DFT results

PbBr2 (space group P42/mnm), +0.5% biaxial strain in the (001) plane by MACE-MPA-0+D3(BJ) (machine-learned potential) → E_strain 0.149 meV atom⁻¹, mean biaxial stress (tension positive) 0.125 GPa
Hf3ZrO8 (space group C222) by GGA-PBEsol → volume 14 A^3/atom